DFT results

Task: estimate the r²SCAN+D3(BJ) result for AlInGe (P63/mmc, no. 194) (remark: doubtful: it relaxed to a cell whose proportions differ from the given one's by over 8%).
Answer: near-Fermi-level density of states (DOS, window half-width ≈ 0.2 eV) 0.349 states/eV per atom

Task: estimate the r²SCAN result for ZnNiSe2 (R-3m, no. 166).
Answer: near-Fermi-level density of states (DOS, window half-width ≈ 0.2 eV) 0.657 states/eV per atom and Fermi velocity averaged over the Fermi surface 4.803 10⁵ m/s

Q: What does GGA-PBEsol give for AgAu2Co (C2/m, no. 12) (+0.8% [100] uniaxial strain)?
A: The near-Fermi-level density of states (DOS, window half-width ≈ 0.2 eV) is 1.021 states/eV per atom, the Fermi velocity averaged over the Fermi surface is 2.765 10⁵ m/s, the spin polarization ratio near the Fermi energy is -70.49 %, the largest local spin magnetic moment μ_spin is 1.749 μB, the E(ε) − E(0) is 0.338 meV per atom and the applied uniaxial stress (σ > 0 for tension) is 0.861 GPa.

Q: What does optB88-vdW give for Y2Al2GeSi (Amm2)?
A: The near-Fermi-level density of states (DOS, window half-width ≈ 0.2 eV) is 0.275 states/eV per atom.

Q: What does GGA-PBEsol give for NbPdGe (P4/nmm) (on the lattice of VPdGe)?
A: The near-Fermi-level density of states (DOS, window half-width ≈ 0.2 eV) is 0.595 states/eV per atom.

Q: What does GGA-PBE give for CsCl-type LiAg (Pm-3m, no. 221)?
A: The near-Fermi-level density of states (DOS, window half-width ≈ 0.2 eV) is 0.291 states/eV per atom, the Fermi velocity averaged over the Fermi surface is 8.930 10⁵ m/s, the G_VRH is 14.16 GPa, the Hill Young's modulus E_H is 38.19 GPa, the elastic stiffness coefficient c11 is 47.52 GPa and the elastic stiffness coefficient c12 is 39.07 GPa.

Task: estimate the GGA-PBEsol result for monoclinic BaBiO3 (C2/m) (remark: doubtful).
Answer: near-Fermi-level density of states (DOS, window half-width ≈ 0.2 eV) 0.044 states/eV per atom

Task: estimate the MS2 result for HfRuN2 (P-6m2).
Answer: near-Fermi-level density of states (DOS, window half-width ≈ 0.2 eV) 0.626 states/eV per atom

Task: estimate the GGA-PBE result for GaAg2 (P-62m, no. 189).
Answer: near-Fermi-level density of states (DOS, window half-width ≈ 0.2 eV) 0.280 states/eV per atom

Q: What does GGA-PBEsol give for Co3Mo3Ta2 (Amm2, no. 38) (at a pressure of 9 GPa)?
A: The near-Fermi-level density of states (DOS, window half-width ≈ 0.2 eV) is 1.183 states/eV per atom.

Q: What does GGA-PBE give for Sn2In3Pt3 (Pmm2, no. 25) (+1% biaxial (100) strain at constant perpendicular cell length) (remark: doubtful)?
A: The near-Fermi-level density of states (DOS, window half-width ≈ 0.2 eV) is 0.413 states/eV per atom.

Task: estimate the GGA-PBEsol result for ζ-Nb4C3.
Answer: near-Fermi-level density of states (DOS, window half-width ≈ 0.2 eV) 0.388 states/eV per atom